Task: estimate the r2SCAN meta-GGA result for Hf4Nb2Pt6In4SnSb (C2).
Answer: bulk modulus 152 GPa

Q: What does r2SCAN+rVV10 give for CsYSe₂ (No. 166)?
A: The total magnetic moment per atom is 0.00 μ_B/atom.

Task: estimate the r2SCAN meta-GGA result for Ni3Ga3Al (Ia-3d).
Answer: ΔEf -0.47 eV per atom

Task: estimate the r2SCAN+rVV10 result for Nb₂Se (No. 130).
Answer: total magnetic moment per atom 0.00 μ_B/atom

Q: What does r2SCAN meta-GGA give for NaU₂Hf₄P₇ (No. 12) (remark: the magnetic order is undecided)?
A: The total magnetic moment per atom is 0.11 μ_B/atom.

Task: estimate the r2SCAN meta-GGA result for calcium metaniobate (No. 14).
Answer: G 66 GPa and tensile modulus 169 GPa

Task: estimate the HSE06 hybrid DFT result for BaHg₂S₃ (No. 5).
Answer: calculated bandgap 3.11 eV

Task: estimate the r2SCAN+rVV10 result for NaSn₃₀MoSe₃₂ (No. 8) (remark: the magnetic order is undecided).
Answer: maximum magnetic moment on an individual atom 1.98 μB, magnetisation μ0M 0.02 T and energy of the lowest non-ferromagnetic order relative to the ferromagnetic state 0.0 meV per magnetic atom

Task: estimate the r2SCAN meta-GGA result for a (301)-oriented germanium(IV) sulfide surface (No. 122) (remark: may be polar).
Answer: surface energy 0.26 J/m^2

Task: estimate the r2SCAN meta-GGA result for YNb₂C₃ (No. 194).
Answer: volume per atom 12.8 Å^3/atom

Task: estimate the r2SCAN meta-GGA result for Sc₃Co (No. 62).
Answer: bulk modulus 74 GPa

Task: estimate the rev-vdW-DF2 result for titanium tribromide (No. 70).
Answer: ΔEf -1.24 eV per atom
Measurements on TiBr3 (phase not stated) find a formation enthalpy of -548.5 kJ/mol (298 K).

Q: What does r2SCAN meta-GGA give for Ir₃PtGaGe₃ (No. 6)?
A: The density is 13.86 g/cm³, the cohesive energy per atom is 5.59 eV per atom and the DOS at the Fermi level is 0.438 per eV per atom.

Q: What does r2SCAN+rVV10 give for cesium silver indium chloride double perovskite?
A: The density is 4.11 g/cm³, the signed distance to the hull of all other phases (positive above) is -20 meV atom⁻¹ and the cohesive energy per atom is 3.28 eV per atom.

Task: estimate the HSE06 hybrid DFT result for HgTiO3 (R-3c).
Answer: calculated smallest direct band-gap energy Eg,dir 2.79 eV

Task: estimate the r2SCAN meta-GGA result for Ca₃Pd₄Pb₁₃ (No. 51).
Answer: volume per atom 26.9 Å^3/atom

Task: estimate the r2SCAN meta-GGA result for PtCr₂O₆ (No. 136).
Answer: G 106 GPa and tensile modulus 279 GPa

Task: estimate the HSE06 hybrid DFT result for CaInGaO₄ (No. 62).
Answer: calculated bandgap 3.90 eV

Task: estimate the r2SCAN meta-GGA result for KHfZr₂O₂N₂ (No. 160).
Answer: total magnetic moment per atom 0.00 μ_B/atom

Task: estimate the r2SCAN meta-GGA result for ScZr2Al (P4/mmm).
Answer: mean formation energy of a set of vacancies 2.09 eV

Task: estimate the r2SCAN+rVV10 result for a (112̄0)-oriented RbNbTe₂ surface (No. 194).
Answer: ionization energy 3.40 eV

Task: estimate the HSE06 hybrid DFT result for Y₃Sb₅O₁₂ (No. 199).
Answer: calculated smallest direct band-gap energy Eg,dir 3.26 eV

Task: estimate the the study of a defect (r2SCAN, along one configuration coordinate) result for a P_S center in Cd₃Ga₂S₆ (No. 43).
Answer: RT width of the acceptor PL band 0.41 eV and Huang–Rhys parameter S of the defect center 29.4

Q: What does r2SCAN+rVV10 give for niobium tetrachloride (No. 139)?
A: The ΔEf is -1.53 eV per atom.
As measured, NbCl4 (orthorhombic) has a formation enthalpy of -694.5 kJ/mol (298 K).

Task: estimate the r2SCAN+rVV10 result for CsKPtTe₃ (No. 2).
Answer: bulk modulus 17 GPa

Q: What does HSE06 hybrid DFT give for Cu2MnGeSe4 (Pmn21)?
A: The total magnetic moment per atom is 0.00 μ_B/atom.

Task: estimate the r2SCAN meta-GGA result for Ba₂MgB₆O₁₂ (No. 148).
Answer: ΔEf -2.87 eV per atom

Q: What does r2SCAN+rVV10 give for GdCu8Cd3GaGe3Te4Se12 (Cm) (remark: the magnetic order is undecided)?
A: The total magnetic moment per atom is 0.22 μ_B/atom.

Task: estimate the r2SCAN+rVV10 result for Na3TlCl4 (Pm-3m).
Answer: density 3.36 g/cm³, signed distance to the hull of all other phases (positive above) 94 meV atom⁻¹ and cohesive energy per atom 3.20 eV per atom

Task: estimate the r2SCAN+rVV10 result for InW3Te3 (P63/m).
Answer: volume per atom 25.6 Å^3/atom

Task: estimate the RPBE result for a (001)-oriented Ga₂Al₇ surface (No. 123).
Answer: DFT (RPBE) adsorption energy for Cl* -0.40 eV

Task: estimate the r2SCAN+rVV10 result for Pb₃MgSe₄ (No. 65).
Answer: calculated bandgap 0.53 eV